{"formula": "rutile TiO2", "sg": "P42/mnm", "case": "Mn on Ti's site, charge 0, spin 3/2, about D2h symmetry, nucleus: Ti with 6 O at 1.93 to 1.99 Å, 2.93 Å from the atom with the most spin, mean of 2 alike", "xc": "PBEsol on HSE06 geometries", "remark": "hardly checked against measurements for such a metal", "isotropic hyperfine parameter a for ⁴⁷Ti [MHz]": -2.56, "⁴⁷Ti anisotropic hyperfine coupling b (A∥ = a + 2b) [MHz]": -0.30}
{"formula": "tetragonal STO", "sg": "I4/mcm", "case": "Na–Na defect pair (Na_Sr–Na_Sr), charge -1, spin 1/2, about C1 symmetry, nucleus: Ti with 6 O at 1.84 to 2.09 Å, 2.07 Å from the atom with the most spin, mean of 2 alike", "xc": "DD-PBE0 on HSE06 geometries", "remark": "this charge is never the stable one; some of the distortion may be the host's own", "isotropic hyperfine parameter a for ⁴⁷Ti [MHz]": 2.91, "⁴⁷Ti anisotropic hyperfine coupling b (A∥ = a + 2b) [MHz]": -0.19, "quadrupole coupling constant eQV_zz/h for titanium-47 [MHz]": -10.2, "Voronoi spin population of the atom [electrons]": -0.026}
{"formula": "m-hafnia", "case": "N–Ti defect pair (N_O–Ti_Hf), charge 0, spin 1/2, on the O site with 3 Hf at a mean 2.08 Å, about C1 symmetry, nucleus: Ti with 6 O at 1.87 to 2.29 Å and 1 N at 1.95 Å, part of the defect, 1.95 Å from the atom with the most spin", "xc": "PBEsol on HSE06 geometries", "remark": "transition-metal guests' couplings missed their lab check; this charge is never the stable one", "isotropic hyperfine parameter a for ⁴⁷Ti [MHz]": 3.57, "⁴⁷Ti anisotropic hyperfine coupling b (A∥ = a + 2b) [MHz]": -0.38}
{"formula": "monoclinic ZrO2", "sg": "P21/c", "case": "Hf on Zr's site next to Ti on Zr's site, charge -2, spin 1, about C1 symmetry, nucleus: Ti with 7 O at 2.15 to 2.34 Å, part of the defect and with the most spin", "xc": "DD-PBE0 on HSE06 geometries", "remark": "transition-metal guests' couplings missed their lab check; much of the isotropic part may be the PAW potential's error; the orbital term is left out, and may be large", "isotropic hyperfine parameter a for ⁴⁷Ti [MHz]": 37.8}
{"formula": "bixbyite indium(III) oxide", "sg": "Ia-3", "case": "N–Ti defect pair (N_O–Ti_In), charge +3, spin 1/2, on the In site with 6 O at a mean 2.19 Å, about C1 symmetry, nucleus: Ti with 5 O at 1.94 to 2.00 Å and 1 N at 1.97 Å, part of the defect, 1.97 Å from the atom with the most spin", "xc": "DD-PBE0 on HSE06 geometries", "remark": "transition-metal guests' couplings missed their lab check", "isotropic hyperfine parameter a for ⁴⁷Ti [MHz]": 3.46, "⁴⁷Ti anisotropic hyperfine coupling b (A∥ = a + 2b) [MHz]": 0.36}
{"formula": "4H-silicon carbide", "case": "F–Ti defect pair (F_C–Ti_Si), 4H polytype, charge 0, spin 1/2, on the hexagonal site of Si and the quasi-cubic site of C, about Cs symmetry, nucleus: Ti with 3 C at 1.99 to 2.08 Å and 1 F at 2.02 Å, part of the defect and with the most spin", "xc": "PBEsol on HSE06 geometries", "remark": "transition-metal guests' couplings missed their lab check; much of the isotropic part may be the PAW potential's error; the orbital term is left out, and may be large", "isotropic hyperfine parameter a for ⁴⁷Ti [MHz]": 9.06}